Calculated properties

[r2SCAN meta-GGA] wurtzite AlN with 16.7% Mg and 16.7% Ti on the cation sublattice, (0001) film, equibiaxial strain 0%, one SQS realization (Al32Mg8Ti8N48), single polarization domain (remark: the same calculation in r2SCAN+rVV10 missed its lab check): out-of-plane d33,f of a substrate-clamped film = 6.98 pm/V